Simulation summary

Formula  Space group  Case  Functional  Remark  Result
Mg2CdZnO4  No. 6  cadmium-site silver (Ag_Cd) (site 1 of 2), site fraction 1/4  DD-PBE0  -  calculated highest occupied to lowest unoccupied eigenvalue gap 1.802 eV; total spin magnetic moment of the cell 1 μ_B; largest on-site spin moment 0.396 μ_B
TlSe-type InGaTe2  -  indium-site tin (Sn_In), site fraction 1/8  r²SCAN  -  calculated highest occupied to lowest unoccupied eigenvalue gap 0.000 eV
InSn5Ge6Si4  P1  close pair  HSE06  -  calculated highest occupied to lowest unoccupied eigenvalue gap 0.000 eV
zinc-blende mercuric selenide  No. 216  mercury-site rhenium (Re_Hg), site fraction 1/16  HSE06  doubtful: the moment doesn't fit the electron count, so bands are partly filled on this k-mesh  calculated highest occupied to lowest unoccupied eigenvalue gap 0.000 eV; total spin magnetic moment of the cell 0.750 μ_B; largest on-site spin moment 0.225 μ_B